β-Si3N4(10-10) with NH2 and NH coverages of 4.5 and 4.5 nm⁻², band of the antisymmetric N-H stretch of hydrogen-bonded NH2 bonded to Si (6 modes per cell), 1.3 nm² cell | DFT-PBEsol (remark: not checked against measurements; rough, from few k-points) | integrated IR absorption intensity per cell, summed over both in-plane polarisations: 190 km/mol
rhombohedral LaAlO3, Al vacancy complexed with an O vacancy (V_Al–V_O), in its lowest form at each charge | DD-r2SCAN (remark: rough, as the host's stress is far from linear; not checked against measurements) | minimum principal component of the elastic dipole tensor, charge state -3, Fermi level at the valence band maximum (positive for expansion): 3.0 eV | intermediate principal value of the elastic dipole tensor (positive = expansive) for charge state -3, Fermi level at the VBM: 11.3 eV | most positive principal value of the elastic dipole tensor for charge state -3, Fermi level pinned at the VBM (positive for an expansive defect): 12.5 eV
Mo(HI)(NH)I adsorbed on the Mo/N-terminated (001) surface of β-Mo2N | RPBE//rev-vdW-DF2 (remark: the same calculation in rev-vdW-DF2 missed its lab check; the program warned about an electronic state; some starts fell apart, so it may be short-lived) | formation energy w.r.t. Mo(s) + HI(g) + NH3(g) + H2(g): -0.93 eV
amorphous In-Zn oxide (In:Zn = 1:1), In atom (bonded to 5 O; 3.98 Å from the defect) at interstitial H (charge +1; as a hydroxyl; nearest metals Zn at 2.2 Å, Zn at 2.3 Å, In at 2.4 Å, Zn at 2.8 Å and In at 2.9 Å) | DFT-r2SCAN (remark: not checked against measurements; a learned potential made the glass; without the cell's charged background, about 0.2 eV higher per unit of positive charge; with the core hole its sign may differ) | initial-state contribution to the In 1s binding energy shift from the average over In atoms in the defect-free film: -0.19 eV | In 1s binding energy shift in the initial-state approximation, relative to the same atom without the defect: 0.15 eV
an isolated pair of neutral Mg and Au atoms, lowest electronic state found, the interaction energy over the bare nuclei's repulsion | scalar-relativistic r2SCAN (remark: not checked against measurements) | screening function φ(0.6 Å): 0.0343 | screening function φ(0.7 Å): 0.0237 | screening function φ(0.8 Å): 0.0167 | screening function φ(0.9 Å): 0.0119 | screening function φ(1 Å): 0.00855 | screening function φ(1.1 Å): 0.00605
gaseous MoF4 | ωB97M-V//PBE0-D3(BJ) | electronic ground-state spin multiplicity: 3
ZrSi2 [Cmcm], r2SCAN structure, axes c < a < b | PBEsol + Boltzmann transport with a constant mean free path (remark: not checked against measurements) | three-axis average of the transverse orbital MR at a field-mean free path product of 100 T nm: 1.5 % | three-axis average of the transverse orbital MR at a field-mean free path product of 1000 T nm: 48 % | orbital contribution to the longitudinal magnetoresistance at Bλ = 100 T nm, averaged over x, y and z: 0.90 % | orbital contribution to the longitudinal magnetoresistance at Bλ = 1000 T nm, averaged over x, y and z: 27 %
amorphous phase of In-Ga-Zn-O with 4:1:1 cation stoichiometry, O atom (of a hydroxyl; neighbours In at 2.12 Å (which has 6 O), In at 2.20 Å (6 O), In at 2.38 Å (6 O); H at 0.984 Å; 0.98 Å from the defect) at interstitial H (charge +1; as a hydroxyl; nearest metals In at 2.7 Å, In at 2.7 Å, In at 2.8 Å, In at 3.0 Å and In at 3.1 Å) | HSE06 on r2SCAN geometries (remark: such values missed their lab check; a learned potential made the glass; the structure isn't a minimum in HSE06; includes a lasting rearrangement of the glass) | C_Q (e²qQ/h) of ¹⁷O: -5.55 MHz | electric-field-gradient (EFG) asymmetry η: 0.21
an isolated pair of neutral H and K atoms, lowest electronic state found, head-on collision, by centre-of-mass energy | scalar-relativistic PBE0 (remark: not checked against measurements) | distance of closest approach at 1 eV: 1.418 angstrom | distance of closest approach at 3 eV: 1.253 angstrom | distance of closest approach at 10 eV: 0.956 angstrom | distance of closest approach at 30 eV: 0.674 angstrom | distance of closest approach at 100 eV: 0.4428 angstrom | distance of closest approach at 300 eV: 0.2658 angstrom
bare W(110), reaction [C2H5S]* + HfCp(NMe2)3 → NMe2* + [C2H5S]Hf(C5H5)(NMe2)2 (HfCp(NMe2)3 = (cyclopentadienyl)tris(dimethylamido)hafnium) at a full inhibitor layer of ethanethiol (bound by EtSH → C2H5S* + ½ H2; 6.1 per nm²), less one molecule per cell,, 1.48 nm² cell, gas at 10 Pa | transition-state theory on r2SCAN+rVV10 (remark: not checked against measurements; from a constrained structure, not a true saddle; with estimated vibrations) | log10 of the forward prefactor in s⁻¹ at 250 °C, with the adsorbed state as the initial state: 8.2 | log10 of the first-order rate constant for reaction of the adsorbed species, in s⁻¹, at 250 °C: -14.0
F_O defect in a-In-Zn-O (In/Zn = 1/3), at an O site originally bonded to Zn at 1.96 Å, Zn at 1.96 Å, Zn at 1.99 Å, In at 2.18 Å, Fermi level at the conduction band minimum, against ½F2 and ½O2 | DFT-r2SCAN (remark: a learned potential made the glass; not checked against measurements; one site in one model; may include the glass's own relaxation; in a larger cell the conduction band may take its electrons) | ΔEf (charge -1): 2.06 eV
low-density amorphous structure of InGaZnO4 at 5.53 grams per cubic centimetre, In atom (with a share of the trapped electrons; neighbours O at 2.10, 2.17, 2.23 and 2.36 Å; nearest metal In at 2.80 Å; 4.63 Å from the defect) at interstitial H (charge -1; as a hydroxyl; nearest metals Ga at 2.4 Å, In at 2.6 Å, In at 2.8 Å, Ga at 2.8 Å and In at 2.8 Å) | DFT-r2SCAN (remark: a learned potential made the glass; the structure isn't a minimum in HSE06; metals trap two of the electrons, and in HSE06 such forms are almost never as stable as charge +1; includes a lasting rearrangement of the glass) | gain ΔNs in sphere-integrated s-state occupation, referenced to the same atom in the defect-free system: 0.11
gas-phase reaction GeI3 → GeI2 + I | ωB97M(2)//PBE0-D3(BJ) | BDE at 298 K: 99.6 kJ mol⁻¹
gaseous RuCp(SiH3)(CO)⁺, doublet, cation of: carbonyl(cyclopentadienyl)(silyl)ruthenium | ωB97X-D3(BJ) | Hirshfeld charge of the ruthenium atom: 0.34 e | Hirshfeld (stockholder) charge of coordinated cyclopentadienyl: 0.32 e | total charge of the silyl moiety in the Hirshfeld scheme: 0.28 e | Hirshfeld charge on the CO ligand: 0.07 e | integrated spin density on the Ru atom (Hirshfeld partitioning): 0.71 | Hirshfeld spin population on the Cp ligand: 0.16
indium-doped HfO2, monoclinic P21/c polymorph, 6.25% cation-site substitution, 1.56% of O sites vacant as compensation, clamped to the polar phase's (001) plane at +2% biaxial strain, in its own lowest orientation, one quasi-random Hf30In2O63 cell | HSE06 on r2SCAN+rVV10 geometries (remark: not checked against measurements) | calculated bandgap (counting any defect levels): 4.96 eV
monoclinic P21/c HfO2 doped with 6.25% Ce on the cation sites, clamped to the polar phase's (111) plane at +2% biaxial strain, in its own lowest orientation, one quasi-random Hf30Ce2O64 cell | DFT (LDA) (remark: not checked against measurements) | total energy difference with respect to the Pca2_1 ferroelectric film: -7.4 meV per formula unit
benzene adsorbed on amorphous SiO2 with 4.1 OH per nm², coverage 0.69 per nm², intact | HSE06-D3//r2SCAN+rVV10 (remark: the same calculation in r2SCAN+rVV10 missed its lab check; one small patch, and a learned potential made the glass; the surface is metastable, as it has a lower form) | adsorption energy, negative when adsorption is favourable: -0.78 eV
O vacancy with added S near the amorphous HfO2/amorphous InGa3Zn2O8 interface, 0.2 Å into the amorphous HfO2 from interface 1 | HISS (remark: one site in one model; one charge is only metastable; the glass itself may hold the carrier; includes a wider rearrangement of the stack; its depth differs with its charge; the same calculation in HSE06 missed its lab check) | +4/+3 trap level above the valence band edge of amorphous InGa3Zn2O8: 4.18 eV
5-layer stack of MoS2 in AbA BcB CbC BaB AcA stacking, sites lettered from the bottom, anions in capitals | rev-vdW-DF2 (remark: not checked against measurements) | mean on-site electrostatic potential of layer 2 with respect to that of layer 1 (layers labeled from the bottom): -53.0 mV | mean on-site electrostatic potential of layer 3 with respect to that of layer 2 (layers labeled from the bottom): -1.2 mV | mean on-site electrostatic potential of layer 4 with respect to that of layer 3 (layers labeled from the bottom): -61.7 mV | mean on-site electrostatic potential of layer 5 with respect to that of layer 4 (layers labeled from the bottom): -71.2 mV
gas-phase ligand-exchange reaction Rh(CH2CHCH2)3 + SiH(CH3)3 → RhH(CH2CHCH2)2 + Si(CH2CHCH2)(CH3)3 | PW6B95-D3(BJ)//ωB97X-D3(BJ) (remark: not checked against measurements) | molar reaction enthalpy ΔrH at T = 298 K: 19.4 kJ mol⁻¹
monoclinic HfO2 [P21/c], vanadium (V, which isn't a vacancy) on Hf's site, in its lowest form at each charge | DFT-r2SCAN (remark: not checked against measurements) | Ω_rel for q = -1 with EF at the valence-band maximum: -2.2 Å^3 | defect relaxation volume in charge state -1 at EF = E_CBM: -3.1 Å^3
gas-phase dissociation BMe2(NEt2) → BMe(NEt2) + CH3 | B2GP-PLYP-D3(BJ)//ωB97X-D3(BJ) (remark: not checked against measurements) | D_0: 4.27 eV
the reaction SiCl2F2* → SiCl2F* + F* on Si/Ti-terminated C54-TiSi2(131) (axes a < b < c) | rev-vdW-DF2 (remark: not checked against measurements) | ΔE_rxn (species adsorbed separately): -2.02 eV
4H-SiC(000-1) with hydrogen surface termination, reaction Al(CH3)3(g) + H* → Al(CH3)2* + CH4(g) (exchange with a surface group; the two bonds swap partners) at a surface C atom, 0.98 nm² cell | RPBE//r2SCAN+rVV10 (remark: not checked against measurements) | initial-state adsorption energy ΔE_ads (negative if energetically favourable): 0.24 eV | net energy change from isolated reactants to isolated products: -0.09 eV | E(adsorbed products before desorption) − E(separated reactants): -0.01 eV | desorption energy E_des of the gaseous product: -0.08 eV